gaseous CH3CF2, name: 1,1-difluoroethyl radical by G0W0@ωB97X-D3(BJ)//ωB97X-D3(BJ) (remark: not checked against measurements) => binding energy of occupied level 1 (counted from the highest, with levels of like energy grouped) 9.4 eV, binding energy of occupied level 2 (counted from the highest, with levels of like energy grouped) 14.5 eV, binding energy of occupied level 3 (counted from the highest, with levels of like energy grouped) 14.9 eV, binding energy of occupied level 4 (counted from the highest, with levels of like energy grouped) 15.2 eV, binding energy of occupied level 5 (counted from the highest, with levels of like energy grouped) 15.4 eV, binding energy of occupied level 6 (counted from the highest, with levels of like energy grouped) 15.5 eV
gaseous GaMe3(PH3), name: trimethyl(phosphine)gallium by G0W0@ωB97X-D3(BJ)//ωB97X-D3(BJ) => binding energy of occupied level 1 (counted from the highest, with levels of like energy grouped) 9.2 eV
gaseous TaHCl4, name: tetrachlorohydridotantalum by G0W0@ωB97X-D3(BJ)//ωB97X-D3(BJ) (remark: not checked against measurements) => binding energy of occupied level 1 (counted from the highest, with levels of like energy grouped) 11.0 eV, binding energy of occupied level 2 (counted from the highest, with levels of like energy grouped) 11.8 eV, binding energy of occupied level 3 (counted from the highest, with levels of like energy grouped) 12.1 eV, binding energy of occupied level 4 (counted from the highest, with levels of like energy grouped) 13.0 eV, binding energy of occupied level 5 (counted from the highest, with levels of like energy grouped) 13.0 eV, binding energy of occupied level 6 (counted from the highest, with levels of like energy grouped) 13.6 eV
gaseous Sc(NCO)3, name: tris(isocyanato)scandium by G0W0@ωB97X-D3(BJ)//ωB97X-D3(BJ) (remark: not checked against measurements) => binding energy of occupied level 1 (counted from the highest, with levels of like energy grouped) 11.0 eV, binding energy of occupied level 2 (counted from the highest, with levels of like energy grouped) 11.5 eV, binding energy of occupied level 3 (counted from the highest, with levels of like energy grouped) 15.8 eV, binding energy of occupied level 4 (counted from the highest, with levels of like energy grouped) 16.0 eV, binding energy of occupied level 5 (counted from the highest, with levels of like energy grouped) 16.6 eV, binding energy of occupied level 6 (counted from the highest, with levels of like energy grouped) 17.7 eV
gaseous Zr(OH)4, name: tetrahydroxozirconium by G0W0@ωB97X-D3(BJ)//ωB97X-D3(BJ) (remark: not checked against measurements) => binding energy of occupied level 1 (counted from the highest, with levels of like energy grouped) 11.2 eV, binding energy of occupied level 2 (counted from the highest, with levels of like energy grouped) 11.8 eV, binding energy of occupied level 3 (counted from the highest, with levels of like energy grouped) 12.5 eV, binding energy of occupied level 4 (counted from the highest, with levels of like energy grouped) 16.5 eV, binding energy of occupied level 5 (counted from the highest, with levels of like energy grouped) 29.7 eV, binding energy of occupied level 6 (counted from the highest, with levels of like energy grouped) 37.8 eV
gaseous Si(nPr)Cl2, name: dichloro(propyl)silicon by G0W0@ωB97X-D3(BJ)//ωB97X-D3(BJ) (remark: not checked against measurements) => binding energy of occupied level 1 (counted from the highest, with levels of like energy grouped) 8.6 eV, binding energy of occupied level 2 (counted from the highest, with levels of like energy grouped) 11.3 eV, binding energy of occupied level 3 (counted from the highest, with levels of like energy grouped) 11.6 eV, binding energy of occupied level 4 (counted from the highest, with levels of like energy grouped) 11.8 eV, binding energy of occupied level 5 (counted from the highest, with levels of like energy grouped) 12.1 eV, binding energy of occupied level 6 (counted from the highest, with levels of like energy grouped) 12.6 eV
gaseous Ta(CH2Ph)Cl4, name: (benzyl)tetrachlorotantalum by G0W0@ωB97X-D3(BJ)//ωB97X-D3(BJ) (remark: not checked against measurements) => binding energy of occupied level 1 (counted from the highest, with levels of like energy grouped) 9.0 eV, binding energy of occupied level 2 (counted from the highest, with levels of like energy grouped) 9.7 eV, binding energy of occupied level 3 (counted from the highest, with levels of like energy grouped) 10.8 eV, binding energy of occupied level 4 (counted from the highest, with levels of like energy grouped) 10.9 eV, binding energy of occupied level 5 (counted from the highest, with levels of like energy grouped) 11.1 eV, binding energy of occupied level 6 (counted from the highest, with levels of like energy grouped) 11.4 eV
gaseous PMe3, name: trimethylphosphine by G0W0@ωB97X-D3(BJ)//ωB97X-D3(BJ) => binding energy of occupied level 1 (counted from the highest, with levels of like energy grouped) 8.7 eV, binding energy of occupied level 2 (counted from the highest, with levels of like energy grouped) 11.7 eV, binding energy of occupied level 3 (counted from the highest, with levels of like energy grouped) 13.7 eV, binding energy of occupied level 4 (counted from the highest, with levels of like energy grouped) 14.0 eV, binding energy of occupied level 5 (counted from the highest, with levels of like energy grouped) 14.8 eV, binding energy of occupied level 6 (counted from the highest, with levels of like energy grouped) 15.2 eV
gaseous GaMe2(CH2Ph), name: (benzyl)dimethylgallium by G0W0@ωB97X-D3(BJ)//ωB97X-D3(BJ) => binding energy of occupied level 1 (counted from the highest, with levels of like energy grouped) 8.1 eV
gaseous PdMe2, name: dimethylpalladium by G0W0@ωB97X-D3(BJ)//ωB97X-D3(BJ) (remark: not checked against measurements) => binding energy of occupied level 1 (counted from the highest, with levels of like energy grouped) 8.1 eV, binding energy of occupied level 2 (counted from the highest, with levels of like energy grouped) 9.3 eV, binding energy of occupied level 3 (counted from the highest, with levels of like energy grouped) 9.6 eV, binding energy of occupied level 4 (counted from the highest, with levels of like energy grouped) 10.8 eV, binding energy of occupied level 5 (counted from the highest, with levels of like energy grouped) 11.4 eV, binding energy of occupied level 6 (counted from the highest, with levels of like energy grouped) 13.6 eV
gaseous GaCl2(NMe3), name: dichloro(trimethylamine)gallium by G0W0@ωB97X-D3(BJ)//ωB97X-D3(BJ) (remark: not checked against measurements) => binding energy of occupied level 1 (counted from the highest, with levels of like energy grouped) 7.7 eV, binding energy of occupied level 2 (counted from the highest, with levels of like energy grouped) 10.7 eV, binding energy of occupied level 3 (counted from the highest, with levels of like energy grouped) 10.9 eV, binding energy of occupied level 4 (counted from the highest, with levels of like energy grouped) 10.9 eV, binding energy of occupied level 5 (counted from the highest, with levels of like energy grouped) 11.2 eV, binding energy of occupied level 6 (counted from the highest, with levels of like energy grouped) 11.4 eV
gaseous SiH2(C2H4), name: (ethylene)dihydridosilicon by G0W0@ωB97X-D3(BJ)//ωB97X-D3(BJ) => binding energy of occupied level 1 (counted from the highest, with levels of like energy grouped) 9.4 eV, binding energy of occupied level 2 (counted from the highest, with levels of like energy grouped) 10.8 eV, binding energy of occupied level 3 (counted from the highest, with levels of like energy grouped) 12.7 eV, binding energy of occupied level 4 (counted from the highest, with levels of like energy grouped) 13.1 eV, binding energy of occupied level 5 (counted from the highest, with levels of like energy grouped) 14.7 eV, binding energy of occupied level 6 (counted from the highest, with levels of like energy grouped) 15.8 eV
gaseous NbFCl2, name: dichlorofluoroniobium by G0W0@ωB97X-D3(BJ)//ωB97X-D3(BJ) (remark: not checked against measurements) => binding energy of occupied level 1 (counted from the highest, with levels of like energy grouped) 8.4 eV, binding energy of occupied level 2 (counted from the highest, with levels of like energy grouped) 9.1 eV, binding energy of occupied level 3 (counted from the highest, with levels of like energy grouped) 12.1 eV, binding energy of occupied level 4 (counted from the highest, with levels of like energy grouped) 12.4 eV, binding energy of occupied level 5 (counted from the highest, with levels of like energy grouped) 12.7 eV, binding energy of occupied level 6 (counted from the highest, with levels of like energy grouped) 13.2 eV
gaseous SnH3(NCO), name: trihydrido(isocyanato)tin by G0W0@ωB97X-D3(BJ)//ωB97X-D3(BJ) => binding energy of occupied level 1 (counted from the highest, with levels of like energy grouped) 10.9 eV
gaseous Ti(NMe2)3(SMe), name: tris(dimethylamido)(methanethiolato)titanium by G0W0@ωB97X-D3(BJ)//ωB97X-D3(BJ) (remark: not checked against measurements) => binding energy of occupied level 1 (counted from the highest, with levels of like energy grouped) 7.9 eV, binding energy of occupied level 2 (counted from the highest, with levels of like energy grouped) 8.4 eV, binding energy of occupied level 3 (counted from the highest, with levels of like energy grouped) 8.5 eV, binding energy of occupied level 4 (counted from the highest, with levels of like energy grouped) 8.7 eV, binding energy of occupied level 5 (counted from the highest, with levels of like energy grouped) 9.0 eV, binding energy of occupied level 6 (counted from the highest, with levels of like energy grouped) 11.1 eV
gaseous Zn(dmp)2, name: bis(3-dimethylaminopropyl)zinc by G0W0@ωB97X-D3(BJ)//ωB97X-D3(BJ) => binding energy of occupied level 1 (counted from the highest, with levels of like energy grouped) 7.6 eV
gaseous RhF2(OH), name: difluoro(hydroxo)rhodium by G0W0@ωB97X-D3(BJ)//ωB97X-D3(BJ) (remark: not checked against measurements) => binding energy of occupied level 1 (counted from the highest, with levels of like energy grouped) 10.8 eV, binding energy of occupied level 2 (counted from the highest, with levels of like energy grouped) 11.4 eV, binding energy of occupied level 3 (counted from the highest, with levels of like energy grouped) 11.4 eV, binding energy of occupied level 4 (counted from the highest, with levels of like energy grouped) 11.5 eV, binding energy of occupied level 5 (counted from the highest, with levels of like energy grouped) 12.1 eV, binding energy of occupied level 6 (counted from the highest, with levels of like energy grouped) 12.3 eV
gaseous S(OtBu)2, name: bis(tert-butoxo)sulfur by G0W0@ωB97X-D3(BJ)//ωB97X-D3(BJ) => binding energy of occupied level 1 (counted from the highest, with levels of like energy grouped) 8.3 eV, binding energy of occupied level 2 (counted from the highest, with levels of like energy grouped) 10.4 eV, binding energy of occupied level 3 (counted from the highest, with levels of like energy grouped) 10.5 eV, binding energy of occupied level 4 (counted from the highest, with levels of like energy grouped) 11.8 eV, binding energy of occupied level 5 (counted from the highest, with levels of like energy grouped) 12.6 eV, binding energy of occupied level 6 (counted from the highest, with levels of like energy grouped) 13.1 eV
gaseous InCl2(NMe3), name: dichloro(trimethylamine)indium by G0W0@ωB97X-D3(BJ)//ωB97X-D3(BJ) (remark: not checked against measurements) => binding energy of occupied level 1 (counted from the highest, with levels of like energy grouped) 7.9 eV, binding energy of occupied level 2 (counted from the highest, with levels of like energy grouped) 10.7 eV, binding energy of occupied level 3 (counted from the highest, with levels of like energy grouped) 10.7 eV, binding energy of occupied level 4 (counted from the highest, with levels of like energy grouped) 11.0 eV, binding energy of occupied level 5 (counted from the highest, with levels of like energy grouped) 11.2 eV, binding energy of occupied level 6 (counted from the highest, with levels of like energy grouped) 11.3 eV
gaseous SiOClBr, name: bromochlorooxosilicon by G0W0@ωB97X-D3(BJ)//ωB97X-D3(BJ) => binding energy of occupied level 1 (counted from the highest, with levels of like energy grouped) 11.3 eV, binding energy of occupied level 2 (counted from the highest, with levels of like energy grouped) 11.7 eV, binding energy of occupied level 3 (counted from the highest, with levels of like energy grouped) 12.3 eV, binding energy of occupied level 4 (counted from the highest, with levels of like energy grouped) 12.6 eV, binding energy of occupied level 5 (counted from the highest, with levels of like energy grouped) 12.8 eV, binding energy of occupied level 6 (counted from the highest, with levels of like energy grouped) 14.0 eV
gaseous HfH(NMe2)3, name: tris(dimethylamido)hydridohafnium by G0W0@ωB97X-D3(BJ)//ωB97X-D3(BJ) (remark: not checked against measurements) => binding energy of occupied level 1 (counted from the highest, with levels of like energy grouped) 8.4 eV, binding energy of occupied level 2 (counted from the highest, with levels of like energy grouped) 9.6 eV, binding energy of occupied level 3 (counted from the highest, with levels of like energy grouped) 11.2 eV, binding energy of occupied level 4 (counted from the highest, with levels of like energy grouped) 13.1 eV, binding energy of occupied level 5 (counted from the highest, with levels of like energy grouped) 13.8 eV, binding energy of occupied level 6 (counted from the highest, with levels of like energy grouped) 15.0 eV
gaseous MoCp2Cl, name: chlorobis(cyclopentadienyl)molybdenum by G0W0@ωB97X-D3(BJ)//ωB97X-D3(BJ) (remark: not checked against measurements) => binding energy of occupied level 1 (counted from the highest, with levels of like energy grouped) 6.4 eV, binding energy of occupied level 2 (counted from the highest, with levels of like energy grouped) 6.7 eV, binding energy of occupied level 3 (counted from the highest, with levels of like energy grouped) 8.8 eV, binding energy of occupied level 4 (counted from the highest, with levels of like energy grouped) 9.4 eV, binding energy of occupied level 5 (counted from the highest, with levels of like energy grouped) 9.9 eV, binding energy of occupied level 6 (counted from the highest, with levels of like energy grouped) 9.9 eV
gaseous HfCl3(dmp), name: trichloro(3-dimethylaminopropyl)hafnium by G0W0@ωB97X-D3(BJ)//ωB97X-D3(BJ) (remark: not checked against measurements) => binding energy of occupied level 1 (counted from the highest, with levels of like energy grouped) 9.4 eV, binding energy of occupied level 2 (counted from the highest, with levels of like energy grouped) 10.9 eV, binding energy of occupied level 3 (counted from the highest, with levels of like energy grouped) 11.2 eV, binding energy of occupied level 4 (counted from the highest, with levels of like energy grouped) 11.5 eV, binding energy of occupied level 5 (counted from the highest, with levels of like energy grouped) 11.8 eV, binding energy of occupied level 6 (counted from the highest, with levels of like energy grouped) 12.1 eV
gaseous AlMe(nBu), name: butyl(methyl)aluminium by G0W0@ωB97X-D3(BJ)//ωB97X-D3(BJ) (remark: not checked against measurements) => binding energy of occupied level 1 (counted from the highest, with levels of like energy grouped) 7.0 eV, binding energy of occupied level 2 (counted from the highest, with levels of like energy grouped) 9.4 eV, binding energy of occupied level 3 (counted from the highest, with levels of like energy grouped) 9.8 eV, binding energy of occupied level 4 (counted from the highest, with levels of like energy grouped) 11.6 eV, binding energy of occupied level 5 (counted from the highest, with levels of like energy grouped) 11.8 eV, binding energy of occupied level 6 (counted from the highest, with levels of like energy grouped) 12.0 eV
gaseous MnCl3, name: manganese trichloride by G0W0@ωB97X-D3(BJ)//ωB97X-D3(BJ) (remark: not checked against measurements) => binding energy of occupied level 1 (counted from the highest, with levels of like energy grouped) 11.3 eV, binding energy of occupied level 2 (counted from the highest, with levels of like energy grouped) 11.6 eV, binding energy of occupied level 3 (counted from the highest, with levels of like energy grouped) 11.6 eV, binding energy of occupied level 4 (counted from the highest, with levels of like energy grouped) 11.6 eV, binding energy of occupied level 5 (counted from the highest, with levels of like energy grouped) 11.8 eV, binding energy of occupied level 6 (counted from the highest, with levels of like energy grouped) 12.3 eV
gaseous AlMe2(NHtBu), name: (tert-butylamido)dimethylaluminium by G0W0@ωB97X-D3(BJ)//ωB97X-D3(BJ) => binding energy of occupied level 1 (counted from the highest, with levels of like energy grouped) 8.8 eV
gaseous Sb(CF3)Cl2, name: dichloro(trifluoromethyl)antimony by G0W0@ωB97X-D3(BJ)//ωB97X-D3(BJ) => binding energy of occupied level 1 (counted from the highest, with levels of like energy grouped) 10.6 eV
gaseous Mo(CO)(CNMe), name: carbonyl(methyl isocyanide)molybdenum by G0W0@ωB97X-D3(BJ)//ωB97X-D3(BJ) (remark: not checked against measurements; a ground state's spin is unsure) => binding energy of occupied level 1 (counted from the highest, with levels of like energy grouped) 6.3 eV, binding energy of occupied level 2 (counted from the highest, with levels of like energy grouped) 6.8 eV, binding energy of occupied level 3 (counted from the highest, with levels of like energy grouped) 7.0 eV, binding energy of occupied level 4 (counted from the highest, with levels of like energy grouped) 7.2 eV, binding energy of occupied level 5 (counted from the highest, with levels of like energy grouped) 7.5 eV, binding energy of occupied level 6 (counted from the highest, with levels of like energy grouped) 11.8 eV
gaseous Si2Cl6, name: hexachlorodisilane (HCDS) by G0W0@ωB97X-D3(BJ)//ωB97X-D3(BJ) => binding energy of occupied level 1 (counted from the highest, with levels of like energy grouped) 10.9 eV, binding energy of occupied level 2 (counted from the highest, with levels of like energy grouped) 12.1 eV, binding energy of occupied level 3 (counted from the highest, with levels of like energy grouped) 12.3 eV, binding energy of occupied level 4 (counted from the highest, with levels of like energy grouped) 12.7 eV, binding energy of occupied level 5 (counted from the highest, with levels of like energy grouped) 13.2 eV, binding energy of occupied level 6 (counted from the highest, with levels of like energy grouped) 14.8 eV
gaseous GeH(NMe2), name: (dimethylamido)hydridogermanium by G0W0@ωB97X-D3(BJ)//ωB97X-D3(BJ) => binding energy of occupied level 1 (counted from the highest, with levels of like energy grouped) 8.8 eV, binding energy of occupied level 2 (counted from the highest, with levels of like energy grouped) 9.1 eV, binding energy of occupied level 3 (counted from the highest, with levels of like energy grouped) 11.8 eV, binding energy of occupied level 4 (counted from the highest, with levels of like energy grouped) 13.3 eV, binding energy of occupied level 5 (counted from the highest, with levels of like energy grouped) 14.1 eV, binding energy of occupied level 6 (counted from the highest, with levels of like energy grouped) 14.7 eV
gaseous BH(NH3), name: amminehydridoboron by G0W0@ωB97X-D3(BJ)//ωB97X-D3(BJ) (remark: a ground state's spin is unsure) => binding energy of occupied level 1 (counted from the highest, with levels of like energy grouped) 6.6 eV, binding energy of occupied level 2 (counted from the highest, with levels of like energy grouped) 12.7 eV, binding energy of occupied level 3 (counted from the highest, with levels of like energy grouped) 17.5 eV, binding energy of occupied level 4 (counted from the highest, with levels of like energy grouped) 19.2 eV
gaseous TiCl(NH2), name: amidochlorotitanium by G0W0@ωB97X-D3(BJ)//ωB97X-D3(BJ) (remark: not checked against measurements) => binding energy of occupied level 1 (counted from the highest, with levels of like energy grouped) 7.4 eV, binding energy of occupied level 2 (counted from the highest, with levels of like energy grouped) 8.4 eV, binding energy of occupied level 3 (counted from the highest, with levels of like energy grouped) 9.9 eV, binding energy of occupied level 4 (counted from the highest, with levels of like energy grouped) 11.2 eV, binding energy of occupied level 5 (counted from the highest, with levels of like energy grouped) 11.8 eV, binding energy of occupied level 6 (counted from the highest, with levels of like energy grouped) 13.3 eV